| compound | system | method | remark | result |
|---|---|---|---|---|
| Cu2O(100) slab with 5.6 bridge-bonded OH per nm² (native Cu oxide model) | reaction Mo(MeCp)(CO)2(NO) → Mo(MeCp)(CO)(NO)* + CO (Mo(MeCp)(CO)2(NO) = dicarbonyl(methylcyclopentadienyl)(nitrosyl)molybdenum), simulation cell cross-section 1.43 nm² | rev-vdW-DF2//r2SCAN+rVV10 | r2SCAN+rVV10 missed its lab check on barriers | energy barrier with respect to the adsorbed state 1.56 eV; ETS relative to the separated reactants 0.84 eV |
| bare Co(0001) | reaction Ru(C6H6)(chd) → C12H13Ru* + H* (by C-H scission; Ru(C6H6)(chd) = (benzene)(1,3-cyclohexadiene)ruthenium), 0.84 nm² cell | RPBE//r2SCAN+rVV10 | r2SCAN+rVV10 missed its lab check on barriers; a higher saddle may lie on the way; crowded by its periodic images; the adsorbed molecule has a nearly broken bond | energy barrier with respect to the adsorbed state 1.12 eV |
| Si0.5Ge0.5(100)-(2×1), with one H on each dimer atom | etch step (*Ge)(*Si)SiF2 + HF(g) → (*Si)SiF3 + *GeH (HF breaking the Si-Ge back bond; once the site has reacted with 1 HF), at a site where one Si atom starts bonded to F at 1.60, F at 1.60, Si at 2.35, Ge at 2.38 Å, 1.22 nm² cell | ωB97M-V//r2SCAN+rVV10 with a CCSD(T) cluster correction | r2SCAN+rVV10 missed its lab check on barriers; one random arrangement of the alloy | reaction barrier with respect to the adsorbed reactant 1.69 eV; transition state energy with respect to the separated reactants 1.55 eV; reverse barrier 2.65 eV; effective barrier, defined as the largest rise from any state to a later state 1.69 eV |
| hydroxylated m-ZrO2(-111) surface (4.5 bridging OH/nm²) | reaction C3H9OSi* + H2 → C3H10OSi + H* at a full inhibitor layer of (dimethylamino)trimethylsilane (bound by SiMe3(NMe2) + H* → SiC3H9* + C2H7N; 3.0 per nm²), simulation cell cross-section 1.33 nm² | ωB97M-V//r2SCAN+rVV10 | r2SCAN+rVV10 missed its lab check on layers' densities and losses; a higher saddle may lie on the way; a lower path may exist | energy barrier with respect to the adsorbed state 1.26 eV; ETS relative to the separated reactants 1.21 eV |
| wz-CoO(0001) with 5.7 bridging OH nm⁻², as a model of the native oxide on cobalt | reaction Ru(EtCp)2 → C14H17Ru* + H* (by C-H scission, and then H2O leaves to the gas, taking the surface's OH with it; Ru(EtCp)2 = bis(ethylcyclopentadienyl)ruthenium), simulation cell cross-section 1.40 nm² | HSE06-D3(BJ)//r2SCAN+rVV10 | r2SCAN+rVV10 missed its lab check on barriers; an approximate top, which may be no true saddle; other bonds change too | energy barrier with respect to the adsorbed state 0.94 eV; ETS relative to the separated reactants -0.06 eV |
| amorphous Si3N4 with 4.3 × 10¹⁴ F/cm² and 4.3 × 10¹⁴ NH/cm² | etch step (*N)SiF3 + H(g) → *N• + SiHF3(g) (H• breaking the last Si-N back bond, from the Si side; once the site has reacted with 2 HF), at a site with one Si that starts bonded to F at 1.57, F at 1.58, F at 1.58 and N at 1.67 Å, whose 1.67 Å bond breaks, 1.16 nm² cell | HSE06-D3(BJ)//r2SCAN+rVV10 | this method missed its lab check on barriers; its edge-sharing tetrahedra may be unusually reactive; no saddle was found; one patch of a glass that a learned potential made; one site of one small amorphous model; semilocal DFT tends to lower or remove radicals' barriers; the surface is metastable, as it has a lower form | reaction barrier measured from the adsorbed initial state 1.33 eV; largest forward energy span between any two states of the reaction profile, including desorption 1.33 eV |
| H-covered Si(001)-2×1 | reaction SnCl4(g) + H* → SnCl3* + HCl(g) (exchange with a surface group; the two bonds swap partners) at a surface Si atom, 2.36 nm² cell | RPBE//r2SCAN+rVV10 | not checked against measurements; a higher saddle may lie on the way; other bonds change too | activation energy with respect to the adsorbed reactant 1.43 eV; ETS relative to separated reactants 1.82 eV; reverse barrier height with respect to the products in their adsorbed state 1.53 eV; maximum uphill energy along the full pathway through desorption, from any state to any later one 1.82 eV |
| (010) surface of fluorinated β-Ga2O3, 11.6 F atoms/nm² | ligand transfer F* + SiCl4 → Cl* + SiFCl3, which hands Cl to a top Ga atom (originally bonded to 3 F and 2 O; already with 2 Cl in place of as many F), 1.37 nm^2 surface supercell | HSE06-D3(BJ)//r2SCAN+rVV10 | r2SCAN+rVV10 missed its lab check on barriers; the surface is metastable, as it has a lower form | reaction barrier with respect to the adsorbed reactant 2.18 eV; transition state energy with respect to the separated reactants 1.52 eV; effective activation energy Ea,eff (largest uphill climb from any state to a later one, desorption included) 2.18 eV |
| amorphous SiO2 with 4.1 OH per nm², carrying the product of O-H* + RuCpEt(CO)2 → O-Ru(C5H5)(CO)2* + C2H6 | reaction Ru(C5H5)(CO)2* + H2 → RuH(C5H5)(CO)2* + H* (with that H on an atom that held the fragment, and then RuC7H6O2 leaves to the gas), simulation cell cross-section 1.45 nm² | r2SCAN+rVV10 | not checked against measurements; one patch of a glass that a learned potential made; the precursor's own reaction is doubtful; the slab has a lower form | energy barrier with respect to the adsorbed state 1.15 eV; ETS relative to the separated reactants 1.06 eV; reaction energy with the products still adsorbed, referenced to the separated reactants -0.64 eV; E(separated products) − E(separated reactants) 0.25 eV; reaction energy for desorption of the gaseous product 0.90 eV |
| Ge(111) whose top-layer Ge atoms each carry one Cl | etch step (*Ge)2GeCl2 + HCl(g) → (*Ge)GeCl3 + *GeH (HCl breaking the Ge-Ge back bond; once the site has reacted with 1 HCl), 1.25 nm^2 surface supercell | rev-vdW-DF2//r2SCAN+rVV10 | r2SCAN+rVV10 missed its lab check on barriers; a barrierless path may exist; a higher saddle may lie on the way; includes the strain of a crowded layer; other bonds change too; the saddle covers only a later part of the step | reaction barrier with respect to the adsorbed reactant 0.83 eV; transition state energy with respect to the separated reactants 0.68 eV; effective barrier, defined as the largest rise from any state to a later state 0.83 eV |
| clean (110) face of InP | reaction Ga (adatom) + In (top layer) → Ga (top layer) + In (adatom) (an adatom's exchange into the top layer), periodic surface cell, 1.47 nm² | r2SCAN+rVV10 | not checked against measurements | energy barrier 1.02 eV; reverse barrier 1.50 eV |
| a-MoO3 with 4.1 OH/nm² (Mo native oxide model) | reaction O-H* + Ru(tmm)(CO)3 → O-Ru(CO)3(tmm·H)* (Ru(tmm)(CO)3 = tricarbonyl(trimethylenemethane)ruthenium), simulation cell cross-section 1.46 nm² | r2SCAN+rVV10 | this method missed its lab check on barriers; one patch of a glass that a learned potential made | energy barrier with respect to the adsorbed state 0.82 eV; ETS relative to the separated reactants 0.05 eV |
| W(110) with 3.5×10¹⁴ cm⁻² Cl adsorbed on the terrace | etch step *WO2 + *Cl → WO2Cl(g) (the W is an adatom, and takes Cl from the terrace), 1.13 nm^2 surface supercell | RPBE//r2SCAN+rVV10 | not checked against measurements; a higher saddle may lie on the way | reaction barrier 0.97 eV; energy barrier of the back reaction from the adsorbed products 0.67 eV |
| ZnF2(110) | ligand transfer F* + BCl3 → Cl* + BFCl2, which hands Cl to a top Zn atom (originally bonded to 5 F), 1.65 nm^2 surface supercell | r2SCAN+rVV10 | this method missed its lab check on barriers; no saddle was found | reaction barrier with respect to the adsorbed reactant 0.49 eV; effective activation energy Ea,eff (largest uphill climb from any state to a later one, desorption included) 0.49 eV |
| AlN(0001) fully covered by NH2 and NH3 in a 3:1 ratio, one per top Al site | reaction N-H* + Mo(NMe2)4 → N-Mo(NMe2)3* + HNMe2 (Mo(NMe2)4 = tetrakis(dimethylamido)molybdenum), simulation cell cross-section 1.00 nm² | HSE06-D3(BJ)//r2SCAN+rVV10 | r2SCAN+rVV10 missed its lab check on barriers; a lower path may exist; crowded by its periodic images; its electronic state is in doubt; the polar slab has an unscreened field | energy barrier with respect to the adsorbed state 1.64 eV; ETS relative to the separated reactants 0.94 eV |
| Cu(100), with half a layer of Cl in fourfold hollows (c(2×2)) | reaction BuSH → SBu* + H* (by S-H scission, on the surface's metal atoms; BuSH = butanethiol), 1.01 nm² cell | RPBE//r2SCAN+rVV10 | r2SCAN+rVV10 missed its lab check on barriers; other bonds change too | energy barrier with respect to the adsorbed state 2.25 eV; ETS relative to the separated reactants 2.54 eV |